Simulation summary

Q: What does PET-MAD-S 1.6 (machine-learned potential) give for BaSrPo2 (P4/mmm, No. 123)?
A: The Debye temperature Θ_D from the average sound velocity is 158.5 K.

Task: estimate the optPBE-vdW result for the CdHfF6(001) surface (Fm-3m, No. 225) (film 8.4 angstroms in thickness) (remark: doubtful: it includes the strain energy of another functional's geometry).
Answer: surface energy per unit area 0.34 J m-2

Task: estimate the DFT (PBEsol) result for the (100) surface of Fe6Ga2Al (C2/m) (3.9 Å film) (remark: doubtful: the cells may differ in a second way, such as a distortion that only some of them made, so their differences needn't come from the stated change).
Answer: DOS within ~0.2 eV of E_F 0.948 states/eV per atom and DOS spin polarization near E_F -35.41 %

Q: What does hybrid DFT (HSE06) give for palladium substituting for aluminum (site 1 of 2) in D022 NbAl3 (site fraction 1/27)?
A: The DOS within ~0.4 eV of E_F is 0.270 states/eV per atom.